Simulation summary

formula	functional	remark	VBO (film relative to the substrate) [eV]	CBO (film relative to the substrate) [eV]
orthorhombic LaFeO₃ (110)/TiO₂ (101) (P4₂/mnm) interface	r2SCAN+rVV10 with HSE06 band edges	-	0.211	0.494
fluorite CaF₂ (111)/rhombohedral MgPdF₆ (0001) interface	r2SCAN+rVV10 with HSE06 band edges	-	-0.0881	5.17
P42/mnm MgF2(110) on Fdd2 Ag2O3(110)	r2SCAN+rVV10 with HSE06 band edges	-	-2.89	5.04
trigonal Ag₂BaS₂ (101̄1)/monoclinic HfO₂ (101̄) interface	r2SCAN+rVV10 with HSE06 band edges	-	1.95	-1.73
rhombohedral InSe (0001)/orthorhombic Ca₃SiO (110) interface	r2SCAN+rVV10 with HSE06 band edges	-	-1.12	-0.549
orthorhombic BaCO₃ (101)/cubic SrTiO₃ (100) interface	r2SCAN+rVV10 with HSE06 band edges	-	-0.511	2.42
hexagonal BN (0001)/rhombohedral RhF₃ (0001) interface	r2SCAN+rVV10 with HSE06 band edges	-	-0.781	1.53
P-3m1 Ho2O2Se(01-11) on P63/m Si3N4(10-10), fit 2	r2SCAN+rVV10 with HSE06 band edges	4f levels left out	1.02	-1.81
hexagonal BN (0001)/β-Ag₂MoO₄ (111) interface, fit 2	r2SCAN+rVV10 with HSE06 band edges	-	-0.738	1.28
cubic ZnSe (110)/lorándite TlAsS₂ (001) interface	r2SCAN+rVV10 with HSE06 band edges	-	-0.232	-0.0460
orthorhombic Sr₃As₄ (110)/stannite Ag₂ZnSnS₄ (110) interface, fit 2	r2SCAN+rVV10 with HSE06 band edges	-	0.433	0.239
orthorhombic CaTiO₃ (010)/tetragonal BaSrTi₂O₆ (110) [perovskite (100)] interface	r2SCAN+rVV10 with HSE06 band edges	-	-0.382	0.239
trigonal La₂O₂S (011̄1)/TiO₂ (100) (P4₂/mnm) interface	r2SCAN+rVV10 with HSE06 band edges	-	1.67	2.38
orthorhombic SrCaSn (100)/rhombohedral ScBO₃ (101̄1) interface	r2SCAN+rVV10 with HSE06 band edges	-	5.14	-0.563
I4/mcm CsN3(100) on P63mc ZnS(10-10) [4H polytype]	r2SCAN+rVV10 with HSE06 band edges	-	-1.23	0.726
tetragonal CsAuCl₃ (100)/rhombohedral GeTe (112̄0) interface, fit 2	r2SCAN+rVV10 with HSE06 band edges	-	-0.870	-0.736